First-principles data

When R3m-structured InGaZnO₄ with 7.7×10²⁰ Se atoms per cubic centimeter in place of 1.56% of its O atoms (crystal with Ga and Zn in separate layers, periodic array of neutral dopants, site beside 1 Ga and 3 Zn, at the undoped r2SCAN lattice, site symmetry 3m, no spin-orbit coupling) is calculated with TASK on r2SCAN geometries (remark: not checked against measurements; another form is close in energy, and other methods may prefer it), the doping-induced conduction band edge shift (aligned at the host cores) is 0.039 eV, the retained spectral weight at the conduction band minimum (CBM) is 98 % and the Se character at the bottom of the conduction band is 0.7 %.

We ran r²SCAN on Cd-doped cubic BN (F-43m) with 1.56% of the B sites substituted (1.3×10²¹ cm⁻³) (periodic array of neutral dopants, at the undoped r2SCAN lattice, no spin-orbit coupling) (remark: not checked against measurements) and found that its doping-induced conduction band edge shift (aligned at the host cores) is 0.081 eV, its retained spectral weight at the conduction band minimum (CBM) is 96 %, its Cd character at the bottom of the conduction band is 3.0 % and its E_c(minority spin) − E_c(majority spin) is 0.006 eV.

When Si (Fd-3m) with Zn on 0.781% of the Si sites (3.9×10²⁰ cm⁻³) (periodic array of neutral dopants, at the undoped r2SCAN lattice, no spin-orbit coupling) is calculated with TASK on r2SCAN geometries (remark: not checked against measurements; its carriers are neither clearly free nor bound), the doping-induced conduction band edge shift (aligned at the host cores) is 0.046 eV, the retained spectral weight at the conduction band minimum (CBM) is 98 %, the Zn character at the bottom of the conduction band is 0.4 % and the E_c(minority spin) − E_c(majority spin) is 0.001 eV.

We ran r²SCAN on SiGe (F-43m) with 6.25% of the Si atoms replaced by Mn (1.5×10²¹ cm⁻³) (ordered alloy, periodic array of neutral dopants, at the undoped r2SCAN lattice, no spin-orbit coupling) (remark: not checked against measurements; its carriers are neither clearly free nor bound) and found that its doping-induced conduction band edge shift (aligned at the host cores) is 0.109 eV, its retained spectral weight at the conduction band minimum (CBM) is 80 %, its Mn character at the bottom of the conduction band is 14 % and its E_c(minority spin) − E_c(majority spin) is -0.174 eV.

When 4H-SiC (space group P6₃mc) with 0.781% of the Si atoms replaced by In (3.8×10²⁰ cm⁻³) (periodic array of neutral dopants, site beside 4 C (hexagonal), at the undoped r2SCAN lattice, site symmetry 3m, no spin-orbit coupling) is calculated with LAK on r2SCAN geometries (remark: not checked against measurements; another form is close in energy, and other methods may prefer it; its carriers are neither clearly free nor bound), the doping-induced conduction band edge shift (aligned at the host cores) is 0.021 eV, the retained spectral weight at the conduction band minimum (CBM) is 99 %, the In character at the bottom of the conduction band is 0.5 % and the E_c(minority spin) − E_c(majority spin) is 0.001 eV.

When Hg-substituted GaN (P63mc, Ga-site dopant fraction 6.25%, dopant concentration 2.7×10²¹ cm⁻³) (periodic array of neutral dopants, at the undoped r2SCAN lattice, no spin-orbit coupling) is calculated with r²SCAN (remark: not checked against measurements), the doping-induced conduction band edge shift (aligned at the host cores) is -0.081 eV, the retained spectral weight at the conduction band minimum (CBM) is 98 %, the Hg character at the bottom of the conduction band is 4.7 % and the E_c(minority spin) − E_c(majority spin) is 0.065 eV.

When 3C-SiC (F-43m) containing 1.5×10²¹ cm⁻³ of substitutional Zn_Si (3.12% of the Si sublattice) (periodic array of neutral dopants, at the undoped r2SCAN lattice, no spin-orbit coupling) is calculated with LAK on r2SCAN geometries (remark: not checked against measurements; its carriers are neither clearly free nor bound), the doping-induced conduction band edge shift (aligned at the host cores) is 0.146 eV, the retained spectral weight at the conduction band minimum (CBM) is 97 %, the Zn character at the bottom of the conduction band is 2.3 % and the E_c(minority spin) − E_c(majority spin) is 0.002 eV.

We ran LAK on r2SCAN geometries on Hg-substituted GaN (P63mc, Ga-site dopant fraction 2.78%, dopant concentration 1.2×10²¹ cm⁻³) (periodic array of neutral dopants, at the undoped r2SCAN lattice, no spin-orbit coupling) (remark: not checked against measurements; its carriers are neither clearly free nor bound) and found that its doping-induced conduction band edge shift (aligned at the host cores) is -0.044 eV, its retained spectral weight at the conduction band minimum (CBM) is 99 %, its Hg character at the bottom of the conduction band is 2.9 % and its E_c(minority spin) − E_c(majority spin) is 0.037 eV.